Simulation summary

| compound | symmetry | method | remark | result |
|---|---|---|---|---|
| CaIn₄Ir | Pmma | r²SCAN+SOC | The undoped crystal's own electrons and holes change the coefficient by 10 μV/K or more up to 10²¹ per cm³ at 300 K, up to 10²¹ at 600 K and up to 10²¹ at 900 K, and the second set's often at heavier doping and lower temperature too. Those values, of which some even have their sign reversed, hang on the overlap, and on giving electrons and holes the same relaxation time. HSE06 gives these bands no gap | intrinsic charge-carrier density (ni, 300 K) 3.3e+21 cm⁻³; intrinsic charge-carrier density (ni, 600 K) 3.3e+21 cm⁻³; intrinsic charge-carrier density (ni, 900 K) 3.3e+21 cm⁻³ |
| BaMg₂Sb₂ | P3̄m1 | HSE06+SOC | - | intrinsic charge-carrier density (ni, 600 K) 8e+14 cm⁻³; intrinsic charge-carrier density (ni, 900 K) 6.7e+16 cm⁻³ |
| AlNaSi | P4/nmm | HSE06+SOC | - | intrinsic charge-carrier density (ni, 300 K) 1.7e+20 cm⁻³; intrinsic charge-carrier density (ni, 600 K) 2.1e+20 cm⁻³; intrinsic charge-carrier density (ni, 900 K) 2.6e+20 cm⁻³ |
| AgB₂CuF₈ | P3̄m1 | r²SCAN+SOC | The undoped crystal's own electrons and holes change the coefficient by 10 μV/K or more up to 10¹⁹ per cm³ at 600 K and up to 10²⁰ at 900 K, and the second set's often at heavier doping and lower temperature too. Those values, of which some even have their sign reversed, hang on the gap, and on giving electrons and holes the same relaxation time. r2SCAN usually makes a gap too narrow. HSE06 gives these bands a gap of 3.28 eV; The holes are so heavy that they may hop rather than move in bands, which the calculation assumes | intrinsic charge-carrier density (ni, 900 K) 8.8e+17 cm⁻³ |
| Pd2Sc2O7 | Fd-3m | r²SCAN+SOC | - | intrinsic charge-carrier density (ni, 900 K) 1.6e+16 cm⁻³ |
| Hf₂NiS₄ | Cm | r²SCAN+SOC | The undoped crystal's own electrons and holes change the coefficient by 10 μV/K or more up to 10¹⁸ per cm³ at 300 K, up to 10¹⁹ at 600 K and up to 10²⁰ at 900 K, and the second set's often at heavier doping and lower temperature too. Those values, of which some even have their sign reversed, hang on the gap, and on giving electrons and holes the same relaxation time. r2SCAN usually makes a gap too narrow. HSE06 gives these bands a gap of 0.88 eV | intrinsic charge-carrier density (ni, 300 K) 1.5e+17 cm⁻³; intrinsic charge-carrier density (ni, 600 K) 6.9e+18 cm⁻³; intrinsic charge-carrier density (ni, 900 K) 3.6e+19 cm⁻³ |
| Cu2InGaS4 | I-4 | HSE06+SOC | - | intrinsic charge-carrier density (ni, 900 K) 1.5e+15 cm⁻³ |
| AlIrTiZn | F4̄3m | r²SCAN+SOC | The undoped crystal's own electrons and holes change the coefficient by 10 μV/K or more up to 10¹⁹ per cm³ at 600 K and up to 10²⁰ at 900 K, and the second set's often at heavier doping and lower temperature too. Those values hang on the gap, and on giving electrons and holes the same relaxation time. HSE06 gives these bands a gap of 0.71 eV | intrinsic charge-carrier density (ni, 300 K) 5.3e+16 cm⁻³; intrinsic charge-carrier density (ni, 600 K) 7.6e+18 cm⁻³; intrinsic charge-carrier density (ni, 900 K) 5.5e+19 cm⁻³ |
| Se₂Sn | Fd3̄m | r²SCAN+SOC | The undoped crystal's own electrons and holes change the coefficient by 10 μV/K or more up to 10¹⁹ per cm³ at 600 K and up to 10²⁰ at 900 K, and the second set's often at heavier doping and lower temperature too. Those values, of which some even have their sign reversed, hang on the gap, and on giving electrons and holes the same relaxation time. r2SCAN usually makes a gap too narrow. HSE06 gives these bands a gap of 0.92 eV | intrinsic charge-carrier density (ni, 300 K) 1e+15 cm⁻³; intrinsic charge-carrier density (ni, 600 K) 8.6e+17 cm⁻³; intrinsic charge-carrier density (ni, 900 K) 1e+19 cm⁻³ |
| AsRhTi | F4̄3m | r²SCAN+SOC | The undoped crystal's own electrons and holes change the coefficient by 10 μV/K or more up to 10¹⁸ per cm³ at 900 K, and the second set's often at heavier doping and lower temperature too. Those values hang on the gap, and on giving electrons and holes the same relaxation time. r2SCAN usually makes a gap too narrow. HSE06 gives these bands a gap of 1.59 eV | intrinsic charge-carrier density (ni, 600 K) 1e+16 cm⁻³; intrinsic charge-carrier density (ni, 900 K) 6.4e+17 cm⁻³ |
| Ge₂SeTe | R3m | r²SCAN+SOC | The undoped crystal's own electrons and holes change the coefficient by 10 μV/K or more up to 10¹⁸ per cm³ at 300 K, up to 10¹⁹ at 600 K and up to 10²⁰ at 900 K, and the second set's often at heavier doping and lower temperature too. Those values, of which some even have their sign reversed, hang on the gap, and on giving electrons and holes the same relaxation time. r2SCAN usually makes a gap too narrow. HSE06 gives these bands a gap of 0.30 eV | intrinsic charge-carrier density (ni, 300 K) 8.4e+17 cm⁻³; intrinsic charge-carrier density (ni, 600 K) 1e+19 cm⁻³; intrinsic charge-carrier density (ni, 900 K) 3e+19 cm⁻³ |
| InAl3Te4 | P63mc | HSE06+SOC | - | intrinsic charge-carrier density (ni, 600 K) 2.8e+14 cm⁻³; intrinsic charge-carrier density (ni, 900 K) 3.3e+16 cm⁻³ |
| MoN₃Y | P2₁/m | r²SCAN+SOC | - | intrinsic charge-carrier density (ni, 900 K) 2.1e+16 cm⁻³ |
| AsCdNa | Pnma | HSE06+SOC | - | intrinsic charge-carrier density (ni, 300 K) 5.1e+16 cm⁻³; intrinsic charge-carrier density (ni, 600 K) 7.8e+17 cm⁻³; intrinsic charge-carrier density (ni, 900 K) 2.8e+18 cm⁻³ |
| stannite-type Cu₂GeSe₄Zn | - | r²SCAN+SOC | The undoped crystal's own electrons and holes change the coefficient by 10 μV/K or more up to 10¹⁹ per cm³ at 300 K, up to 10²⁰ at 600 K and up to 10²⁰ at 900 K, and the second set's often at heavier doping and lower temperature too. Those values, of which some even have their sign reversed, hang on the gap, and on giving electrons and holes the same relaxation time. r2SCAN usually makes a gap too narrow. HSE06 gives these bands a gap of 0.73 eV | intrinsic charge-carrier density (ni, 300 K) 4.7e+17 cm⁻³; intrinsic charge-carrier density (ni, 600 K) 4.7e+18 cm⁻³; intrinsic charge-carrier density (ni, 900 K) 2e+19 cm⁻³ |
| Ag₂FO₃P | C2/c | r²SCAN+SOC | The undoped crystal's own electrons and holes change the coefficient by 10 μV/K or more up to 10¹⁸ per cm³ at 900 K, and the second set's often at heavier doping and lower temperature too. Those values hang on the gap, and on giving electrons and holes the same relaxation time. r2SCAN usually makes a gap too narrow. HSE06 gives these bands a gap of 2.65 eV; The holes are so heavy that they may hop rather than move in bands, which the calculation assumes | intrinsic charge-carrier density (ni, 900 K) 6.6e+16 cm⁻³ |
| NiSi64 | P-43m | HSE06+SOC | - | intrinsic charge-carrier density (ni, 600 K) 4.9e+15 cm⁻³; intrinsic charge-carrier density (ni, 900 K) 2.5e+17 cm⁻³ |
| Mg3BN3 | P4/mmm | HSE06+SOC | - | intrinsic charge-carrier density (ni, 900 K) 6.2e+16 cm⁻³ |
| half-Heusler PtSbY | - | HSE06+SOC | - | intrinsic charge-carrier density (ni, 300 K) 6.1e+13 cm⁻³; intrinsic charge-carrier density (ni, 600 K) 1e+17 cm⁻³; intrinsic charge-carrier density (ni, 900 K) 1.7e+18 cm⁻³ |
| CuDySn | P6₃/mmc | r²SCAN+SOC | The undoped crystal's own electrons and holes change the coefficient by 10 μV/K or more up to 10²¹ per cm³ at 300 K, up to 10²¹ at 600 K and up to 10²¹ at 900 K, and the second set's often at heavier doping and lower temperature too. Those values, of which some even have their sign reversed, hang on the overlap, and on giving electrons and holes the same relaxation time. r2SCAN can close a real gap. In the DFT code and without spin-orbit coupling, HSE06 gives these bands no gap | intrinsic charge-carrier density (ni, 300 K) 1.4e+21 cm⁻³; intrinsic charge-carrier density (ni, 600 K) 1.4e+21 cm⁻³; intrinsic charge-carrier density (ni, 900 K) 1.5e+21 cm⁻³ |
| CeCl₆Cs₂ | P3̄m1 | r²SCAN+SOC | - | intrinsic charge-carrier density (ni, 900 K) 5.3e+16 cm⁻³ |
| rock-salt PbSe | Fm-3m | HSE06+SOC | - | intrinsic charge-carrier density (ni, 300 K) 9.5e+16 cm⁻³; intrinsic charge-carrier density (ni, 600 K) 1.5e+18 cm⁻³; intrinsic charge-carrier density (ni, 900 K) 6.2e+18 cm⁻³ |
| AlGeSe | R-3m | HSE06+SOC | - | intrinsic charge-carrier density (ni, 600 K) 3.4e+14 cm⁻³; intrinsic charge-carrier density (ni, 900 K) 3.7e+16 cm⁻³ |
| AlNi₂SbTi₂ | I4̄2d | r²SCAN+SOC | The undoped crystal's own electrons and holes change the coefficient by 10 μV/K or more up to 10¹⁹ per cm³ at 600 K and up to 10²⁰ at 900 K, and the second set's often at heavier doping and lower temperature too. Those values, of which some even have their sign reversed, hang on the gap, and on giving electrons and holes the same relaxation time. HSE06 gives these bands a gap of 0.79 eV | intrinsic charge-carrier density (ni, 600 K) 8.4e+17 cm⁻³; intrinsic charge-carrier density (ni, 900 K) 1.5e+19 cm⁻³ |
| Ca2CdP2 | Cmc21 | r²SCAN+SOC | - | intrinsic charge-carrier density (ni, 900 K) 3.9e+15 cm⁻³ |
| Cu₂Se₂TeZr | C2/m | r²SCAN+SOC | The undoped crystal's own electrons and holes change the coefficient by 10 μV/K or more up to 10¹⁸ per cm³ at 300 K, up to 10¹⁹ at 600 K and up to 10²⁰ at 900 K, and the second set's often at heavier doping and lower temperature too. Those values hang on the gap, and on giving electrons and holes the same relaxation time. r2SCAN usually makes a gap too narrow. HSE06 gives these bands a gap of 0.57 eV | intrinsic charge-carrier density (ni, 300 K) 3.4e+17 cm⁻³; intrinsic charge-carrier density (ni, 600 K) 6.5e+18 cm⁻³; intrinsic charge-carrier density (ni, 900 K) 2.3e+19 cm⁻³ |
| Ta2NiRuSn2 | I-42d | HSE06+SOC | - | intrinsic charge-carrier density (ni, 300 K) 6.4e+13 cm⁻³; intrinsic charge-carrier density (ni, 600 K) 1.3e+17 cm⁻³; intrinsic charge-carrier density (ni, 900 K) 2.6e+18 cm⁻³ |
| Cu₂HgSSiTe₃ | Cm | r²SCAN+SOC | The undoped crystal's own electrons and holes change the coefficient by 10 μV/K or more up to 10¹⁸ per cm³ at 300 K, up to 10¹⁹ at 600 K and up to 10²⁰ at 900 K, and the second set's often at heavier doping and lower temperature too. Those values, of which some even have their sign reversed, hang on the gap, and on giving electrons and holes the same relaxation time. r2SCAN usually makes a gap too narrow. HSE06 gives these bands a gap of 0.70 eV | intrinsic charge-carrier density (ni, 300 K) 1.3e+17 cm⁻³; intrinsic charge-carrier density (ni, 600 K) 2.4e+18 cm⁻³; intrinsic charge-carrier density (ni, 900 K) 9.7e+18 cm⁻³ |
| Ag₂BaSSe₃Ti | P1 | r²SCAN+SOC | The undoped crystal's own electrons and holes change the coefficient by 10 μV/K or more up to 10¹⁸ per cm³ at 900 K, and the second set's often at heavier doping and lower temperature too. Those values hang on the gap, and on giving electrons and holes the same relaxation time. r2SCAN usually makes a gap too narrow. HSE06 gives these bands a gap of 1.33 eV | intrinsic charge-carrier density (ni, 600 K) 7.2e+16 cm⁻³; intrinsic charge-carrier density (ni, 900 K) 1.6e+18 cm⁻³ |
| alpha-As₂Se₃ | - | r²SCAN+SOC | - | intrinsic charge-carrier density (ni, 900 K) 3.1e+16 cm⁻³ |
| marcasite-type As₂Ru | - | HSE06+SOC | - | intrinsic charge-carrier density (ni, 600 K) 7.2e+15 cm⁻³; intrinsic charge-carrier density (ni, 900 K) 3.9e+17 cm⁻³ |
| Ba₃Ge₂Sr | Ibam | r²SCAN+SOC | The undoped crystal's own electrons and holes change the coefficient by 10 μV/K or more up to 10¹⁹ per cm³ at 300 K, up to 10¹⁹ at 600 K and up to 10²⁰ at 900 K, and the second set's often at heavier doping and lower temperature too. Those values, of which some even have their sign reversed, hang on the gap, and on giving electrons and holes the same relaxation time. r2SCAN usually makes a gap too narrow. HSE06 gives these bands a gap of 0.24 eV | intrinsic charge-carrier density (ni, 300 K) 6.8e+17 cm⁻³; intrinsic charge-carrier density (ni, 600 K) 6.4e+18 cm⁻³; intrinsic charge-carrier density (ni, 900 K) 2.2e+19 cm⁻³ |